crystal; space group; case; theory; remark; formation energy [eV]
BiCuSeO; P4/nmm; neutral Cu-site vacancy, 32 atoms per supercell, pure elements as reference; SevenNet-0 (machine-learned potential); -; -0.3
ZrTiS₂Se₂; P3̄m1; neutral H at an interstitial site, 24 atoms per supercell, pure elements as reference; PBE+D3(BJ); -; 0.5
MoN; P6₃/mmc; neutral Mo-site vacancy (site 1 of 2), in the molybdenum-rich limit, using a cell of 32 atoms; optB88-vdW; doubtful: it includes the strain energy of another functional's geometry; 0.9
ordered Sn₀.₇₅Ge₀.₂₅; P4̄m2; neutral Sn-on-Ge antisite defect, biaxially strained by -1.6% in the (001) plane, supercell of 32 atoms, germanium-rich; DFT-r2SCAN; doubtful: it includes the strain energy of another functional's geometry; -0.3
BN; P-6m2; neutral B vacancy (site 1 of 2), 48-atom cell, B-rich; rev-vdW-DF2; -; 10.0
SnSi2Ge3; P3m1; neutral Si-on-Ge antisite (next to 4 Ge), 24-atom cell, from the pure elements; PET-OMAD-S (machine-learned potential); -; 0.1
Cr2CoNiSb2; R3m; neutral Co-on-Cr antisite (next to 1 Co and 3 Ni), 24-atom cell, from the pure elements; PET-OMat-S (machine-learned potential); -; 0.3
Li₂LuIn; Fm3̄m; neutral In-site vacancy, 32 atoms per supercell, pure elements as reference; optB88-vdW; -; 3.7
GeBiSbTe₄; R3m; neutral Te-on-Sb antisite defect, 28 atoms per supercell, pure elements as reference; rev-vdW-DF2; -; 0.9
WRu₃O₈; Pmmm; neutral O-site vacancy (site 4 of 4), 24 atoms per supercell, pure elements as reference; optB86b-vdW; doubtful: it includes the strain energy of another functional's geometry; 4.7
LaAu₂; Imma; neutral H at an interstitial site, in the lanthanum-rich limit, using a cell of 24 atoms; PET-OMat-S (machine-learned potential); -; 0.2
Ga5As4Sb; Cm; neutral As-on-Ga antisite (site 5 of 5), 30-atom cell, from the pure elements; PBE+D3(BJ); -; 1.6
SrAg₂Ge₂; I4/mmm; neutral Ag-on-Sr antisite defect, 25 atoms per supercell, pure elements as reference; MACE-MPA-0 (machine-learned potential); -; 3.2
Ti₂AlN; Cmcm; neutral N-site vacancy, 32-atom supercell, -0.5% in-plane biaxial strain, (101̄0)-oriented in the ordered crystal's frame, pure-element reservoirs; DFT-PBEsol; -; 5.0
ZrSiC2; R3m; neutral Si interstitial, 64-atom cell, from the pure elements; r²SCAN+D3(BJ); -; 1.5
WC-type NbN; -; neutral N-site vacancy, in the niobium-rich limit, using a cell of 36 atoms; DFT-PBEsol; -; 2.0
Mg₆SeSTe₄; C2/m; neutral Te-site vacancy (site 2 of 2), 36 atoms per supercell, pure elements as reference; DFT-r2SCAN; doubtful: it includes the strain energy of another functional's geometry; 3.2
TiNbRu2; Fm-3m; neutral Nb vacancy, 32-atom cell, from the pure elements; MACE-MPA-0 (machine-learned potential); -; 1.6
CdHgSeTe; P3m1; neutral Te-site vacancy, 36 atoms per supercell, pure elements as reference; DFT-PBEsol; -; 1.5
orthorhombic tridymite (SiO₂); C222₁; neutral O-site vacancy (site 3 of 3), in the oxygen-rich limit, using a cell of 36 atoms; MACE-MPA-0 (machine-learned potential); -; 5.7
Au₃Ag; R3̄m; neutral Ag-site vacancy, in the gold-rich limit, using a cell of 32 atoms; MACE-MPA-0 (machine-learned potential); -; 0.5
Pt₂AgZn; Pmmm; neutral Pt-site vacancy, 32-atom supercell at +1% (100) epitaxial strain ({100} in tetragonal indexing), pure-element chemical potentials; DFT-PBE; doubtful: it includes the strain energy of another functional's geometry; 1.2
Sb₂Se₂Te; R3̄m; neutral Se-on-Te antisite defect, 35 atoms per supercell, pure elements as reference; PBE+D3(BJ); -; -0.3
Al₆N₅P; Cm; neutral Al-site vacancy (site 2 of 6), 36 atoms per supercell, pure elements as reference; DFT-r2SCAN; -; 2.0
Ge₂SbGaTe₅; P3m1; neutral Ge-on-Te antisite defect (next to 3 Sb), 36 atoms per supercell, pure elements as reference; rev-vdW-DF2; -; 0.8
ordered Mg₀.₅Zn₀.₅O; R3̄m; neutral O-site vacancy, 28 atoms per supercell, pure elements as reference; DFT-PBEsol; -; 5.2
GaAlNAs; P3m1; neutral N-site vacancy, 36 atoms per supercell, pure elements as reference; DFT-PBE; -; 1.1
Sc₂AlN₃; P3̄m1; neutral Al-site vacancy, 24 atoms per supercell, pure elements as reference; DFT-r2SCAN; doubtful: it includes the strain energy of another functional's geometry; 8.7
Si₂CGe; P4̄m2; neutral Li at an interstitial site, 32 atoms per supercell, pure elements as reference; DFT-PBEsol; -; 0.5
Ge5C; P3m1; neutral He interstitial, 24-atom cell, C-rich; DFT (LDA); doubtful: it includes the strain energy of another functional's geometry; 0.6
CsBr; I4/mmm; neutral H at an interstitial site, biaxially strained by -1.5% in the (001) plane, supercell of 32 atoms, bromine-rich; DFT-PBEsol; doubtful: it includes the strain energy of another functional's geometry; 2.2
Pb₂ScTaO₆; Amm2; neutral interstitial Sc, 30 atoms per supercell, pure elements as reference; DFT-r2SCAN; doubtful: it includes the strain energy of another functional's geometry; 0.8